First-principles data

hybrid DFT (HSE06) predicts that a (110)-oriented surface of ScHfP2 (space group I41/amd) (9.2 Å film) has a calculated energy band gap of 0.00 eV.
hybrid DFT (HSE06) gives a (001)-oriented surface of PtGaS (space group P21) (8.4 Å film) a calculated energy band gap of 0.00 eV.
hybrid DFT (HSE06) gives CsRbAg6Te3S (space group Cm) a calculated energy band gap of 2.67 eV.
hybrid DFT (HSE06) predicts that the (100) surface of Sc5NO5 (space group C2/m) (4.7 Å film) has a calculated energy band gap of 0.00 eV.
hybrid DFT (HSE06) gives a (100)-oriented surface of SrMnPdAs2 (space group I-4m2) (6.2 Å film) a calculated energy band gap of 0.00 eV.
HSE12s gives La8Bi2AsP3Te2 (space group C2/m) a calculated energy band gap of 0.00 eV.
HSE12 gives HfNi2Te3 (space group C2/m) a calculated energy band gap of 0.00 eV.
DFT (r2SCAN) gives a (11-20)-oriented surface of Ba2H3I (space group P-3m1) (8.9 Å film) a calculated energy band gap of 3.09 eV.